Simulation summary

## InB3P4 (space group P-4m2)
PET-OMat-S (machine-learned potential) results
formation energy from the elements: -0.13 eV per atom

## B2 RuGa (space group Pm-3m), -1% biaxial strain in the (110) plane
DFT (PBEsol) results
minimum optical phonon frequency ω_min at the Γ point (imaginary modes negative): 218.1 cm⁻¹
electron-phonon coupling strength λ: 0.549
electronic MFP λe (T = 300 K): 5.782 nm

## GaAl₂As₃ (space group I4̄m2)
PET-OMAD-S (machine-learned potential) results
B0: 66 GPa

## B₃N₂As (space group I4̄m2)
DFT (PBEsol) results
a: 2.834 angstrom
cell parameter along the c axis: 12.14 angstrom
mass density: 4.609 g/cm³
mean nearest-neighbour (NN) spacing: 1.700 angstrom